Calculated properties

RPBE//rev-vdW-DF2 predicts that the surface reaction SiH$_{3}$CH$_{3}$_ad → SiH$_{2}$CH$_{3}$_ad + H_ad on Si-terminated TaSi$_{2}$(10-12) in the presence of 6.5 coadsorbed I per nm² (1.53 nm² cell) (remark: not checked against measurements; the surface itself rearranges; an adsorbed state may be short-lived; the search may have missed a lower arrangement of the layer) has a ΔE$_{r}$ (each adsorbed species calculated separately) of 1.61 eV.
r2SCAN+rVV10 predicts that Hf$_{0.5}$Zr$_{0.5}$O$_{2}$ in space group Pca2₁ (No. 29) (clamped to the polar phase's (011) plane at +3% biaxial strain, in its own lowest orientation, one quasi-random Hf16Zr16O64 cell) has an effective CN of Hf of 6.5, a mean interatomic distance from Hf to its bonded neighbors of 2.142 Å, an effective CN of Zr of 6.5, a mean interatomic distance from Zr to its bonded neighbors of 2.154 Å, an effective CN of O of 3.3 and a mean interatomic distance from O to its bonded neighbors of 2.149 Å.
harmonic transition-state theory on optB88-vdW//rev-vdW-DF2 gives the reaction Ti(N(CH3)2)2Cl2* → Ti(N(CH3)2)Cl2* + N(CH3)2* on Al-terminated Al3Ti(110) precovered with 2.9 CH3CH(CH2)CH3 per nm² (1.4 nm² cell) (remark: the same calculation in rev-vdW-DF2 missed its lab check on clean surfaces' barriers; the layer rearranges into a higher form than its reference, and a lower one may exist; the search may have missed a lower arrangement of the layer; may be too fast, as any rise to the separated fragments isn't counted) a log10(k$_{1}$/s⁻¹), forward step, T = 200 °C of 6.1, a log10(k$_{1}$/s⁻¹), forward step, T = 300 °C of 7.5, a log10(k$_{1}$/s⁻¹), forward step, T = 400 °C of 8.4 and a base-10 logarithm of the reaction probability per incident gas molecule at 300 °C, if not blocked by the layer of -5.2.
rev-vdW-DF2 on r2SCAN+rVV10 geometries predicts that the reaction Hf-O + HBr → Hf-Br + H-O of one molecule with one Hf-O bond in amorphous Hf2Si2O5N2 (at one 2.01 Å bond picked for a low transition state, with the attacked Hf bonded to 5 O and 1 N, and the leaving O to 1 Si and 2 Hf at angles of 94° and 162° to the bond) (remark: the same calculation in r2SCAN+rVV10 missed its lab check on reaction energies; a learned potential made the glass; other bonds change too; the search is unsure in glasses with a metal; the molecule falls apart with no barrier) has a reaction energy ΔE referenced to the isolated molecule and the bare glass, negative if favorable of 0.30 eV.
PBEsol ΔSCF on r2SCAN+rVV10 geometries predicts that a C atom (bonded to 2 H, N and C) of intact adsorbed BuNH2 on OH-terminated anatase TiO$_{2}$(001) (4.7 terminal OH nm⁻²) (coverage 0.78 per nm²) (remark: the real surface's full reconstruction is left out; at best metastable, as a reacted form is lower) has a C 1s core-level binding energy (CLBE, from the surface's pre-adsorption vacuum level, aligned to one measured peak) of 291.38 eV.
RPBE//r2SCAN+rVV10 gives the germanium (111) surface, fully hydrogen-terminated with one H per top Ge atom, after adsorbing 9.6 H per nm² (1.25 nm² cell) (remark: a rebuilt layer, which a real surface needn't reach; r2SCAN+rVV10 missed its lab check on level shifts) a ΔE$_{vac}$ vs. the unmodified surface (referenced to the potential deep in the slab) of 0.03 eV.
r2SCAN molecular dynamics gives the recoil ejection of HfCl from the surface of amorphous HfO$_{2}$ (6.7 OH per nm²) after substitution of Cl for OH at 0.8 per nm² (kick along the outward normal to the group HfCl as a whole, which has 6 Hf-O bonds to the surface and whose Hf lies 2.19 Å below the highest atom, 1.19 nm² cell at 0 K) (remark: not checked against measurements; it probably comes clear as an ion, and the cost of making it neutral is counted; may be off, as the trajectory didn't conserve energy well; a learned potential made the glass) an estimated outward kinetic energy of the ejected HfCl(OH)$_{4}$ after a recoil of 14.72 eV of 0.10 eV.
r2SCAN+rVV10 predicts that polar orthorhombic (Pca21) Hf0.5Zr0.5O2 with Tb on 6.25% of the cation sites and compensating vacancies on 1.56% of the O sites (stress-free, one quasi-random Hf15Zr15Tb2O63 cell, single domain, axis 1 the long one and 3 along the polarization as counted from fluorite) (remark: not checked against measurements) has a C11 of 373 GPa, a C22 of 382 GPa, a C33 of 375 GPa, a C23 of 125 GPa, a C13 of 116 GPa and a C12 of 149 GPa.
RPBE on r2SCAN geometries gives Ge_Ti in a-TiB$_{2}$ (mean over sites) (remark: not checked against measurements; a learned potential made the glass; some hops differ from the host atom's; sites were chosen for an easy hop of the host's atom) a binding energy to a neighboring Ti vacancy (positive = attractive) of 0.20 eV.
optB88-vdW//rev-vdW-DF2 predicts that CCHCHCHC* → CHCHCHC* + C* on N-precovered Ir(111) (3.9 N/nm²) (1.03 nm² cell) (remark: the same calculation in rev-vdW-DF2 missed its lab check on clean surfaces' barriers; the barrier may be too high, as the path starts above the reactants' lowest state; the saddle has no imaginary mode on a rigid slab; the layer rearranges into a higher form than its reference, and a lower one may exist) has a forward barrier E$_{a}$,fwd, referenced to the adsorbed reactant of 1.86 eV, a reverse reaction barrier with respect to separately adsorbed products of 0.49 eV and a change in transition-state energy from the clean surface, with both energies relative to the gas of 0.98 eV.
r2SCAN+rVV10 on r2SCAN geometries predicts that an extra Mo atom in amorphous TeO2 (charge +6, Fermi level at mid-gap, mean over cells' lowest sites) (remark: not checked against measurements; a learned potential made the glass) has a solution energy relative to bulk Mo of -0.46 eV and an incorporation energy relative to an isolated Mo atom of -6.44 eV.
r2SCAN on r2SCAN+rVV10 geometries gives a C atom (in C10H10O3Sc; bonded to H and 2 C; C-C 1.35 to 1.49 Å) of the adsorbed product of the step O-Sc(C5H5)2* + O3 → O-Sc(C5H5)(C5H5O3)* (earlier: ScCp3 binds at O-H and loses Cp as CpH) on α-cristobalite SiO$_{2}$(101) with 4.9 Q³ silanols/nm² (coverage 0.61 per nm²) (remark: the product may have lower forms) a ground-state Bader charge of C of 0.06 e, a QTAIM charge of C in the presence of the core hole, including the hole's charge of -1.20 e and a Bader electrons gained by the adsorbate upon core-hole creation (overestimates the charge transfer) of 0.09.
rev-vdW-DF2 on r2SCAN+rVV10 geometries predicts that one H2O molecule in amorphous-phase MgAl$_{2}$O$_{4}$ (remark: not checked against measurements; a learned potential made the glass; for the intact gas, which may also react with the glass) has a dissolution energy at the most favourable site (referenced to the free gas, negative for binding, 5-cell median) of -0.32 eV.
r²SCAN gives Rh on Al's site in InAl3As4 [P-43m] (an ordered alloy) (remark: the spin is unsure) a number of unpaired electrons per defect of charge +2 of 0.0, a number of unpaired electrons per defect of charge +1 of 1, a number of unpaired electrons per defect of charge -2 of 2 and an on-site magnetic moment of Rh in the -2 charge state, integrated over the PAW sphere of 1.07 Bohr magnetons.
HSE06 on r2SCAN geometries gives an O atom (bonded to 1 In and 2 Ga at 1.84 to 2.05 Å) in amorphous phase of InGaZnO$_{4}$ (3 K/ps quench) (defect-free, quenched sample 6) (remark: such values missed their lab check; a learned potential made the glass) a nuclear quadrupole coupling constant C_Q of ¹⁷O of 5.74 MHz.
HSE06 on r2SCAN geometries gives an O atom (bonded to 1 In and 2 Ga at 1.87 to 2.18 Å) in amorphous indium-gallium oxide (1:1 In:Ga) (defect-free, quenched sample 7) (remark: such values missed their lab check; a learned potential made the glass; the sign means little, as η is near 1) a nuclear quadrupole coupling constant C_Q of ¹⁷O of 4.61 MHz.